Computed values

* diffusion of the interstitial Cu along the Σ11 (113)[1-10] symmetric tilt grain boundary in rock-salt TiN: r²SCAN (remark: not checked against measurements) segregation energy referenced to the identical defect in bulk TiN (negative values favor segregation) -7.41 eV